Simulation summary

Compound, Space group, System, experiment, Method, Result
Co2PtPd, Pmmm, -, -, EAM (force field), lowest optical phonon at the zone centre (negative if imaginary) 87.43 cm⁻¹
InBAs2, P-4m2, +3% biaxial strain in the (001) plane, -, PET-OMAD-S (machine-learned potential), lowest optical phonon at the zone centre (negative if imaginary) 81.18 cm⁻¹
tetragonal tungsten silicide, -, -, -, r2SCAN, lowest optical phonon at the zone centre (negative if imaginary) 268.3 cm⁻¹
PbTiO3, Pm-3m, on the lattice of PbSnO3, "unstrained PbTiO3 (P4mm): electronic permittivity 6.25, refractive index 2.668 (ceramic, at 633 nm)", r2SCAN, lowest optical phonon at the zone centre (negative if imaginary) -313.5 cm⁻¹; mean electronic relative permittivity 7.800; long-wavelength refractive index (mean over directions) 2.793; birefringence (extraordinary less ordinary index) 0.000
Mg7La, P4/mmm, -, -, SevenNet-l3i5 (machine-learned potential), lowest optical phonon at the zone centre (negative if imaginary) 78.90 cm⁻¹
lanthanum oxide fluoride (LaOF), R-3m, on the lattice of YOF, -, PBEsol, lowest optical phonon at the zone centre (negative if imaginary) 108.3 cm⁻¹; mean electronic relative permittivity 3.928; long-wavelength refractive index (mean over directions) 1.982; birefringence (extraordinary less ordinary index) -0.077
HfTa3O8, Pmmm, -, -, SevenNet-l3i5 (machine-learned potential), lowest optical phonon at the zone centre (negative if imaginary) 43.00 cm⁻¹
zinc-blende InP, F-43m, +1.2% shear strain between [110] and [001], -, PBE, lowest optical phonon at the zone centre (negative if imaginary) 281.8 cm⁻¹
nickel(II) stannate (NiSnO3), R3c, -, -, rigid-ion Morse (force field), lowest optical phonon at the zone centre (negative if imaginary) 144.6 cm⁻¹
BiGaPAs, P3m1, -, -, PET-OMat-S (machine-learned potential), lowest optical phonon at the zone centre (negative if imaginary) 31.23 cm⁻¹
Sc2InGaO6, Cm, -, -, PBE, lowest optical phonon at the zone centre (negative if imaginary) 90.59 cm⁻¹
SnCaHf2O6, Amm2, -, -, LDA, lowest optical phonon at the zone centre (negative if imaginary) -89.91 cm⁻¹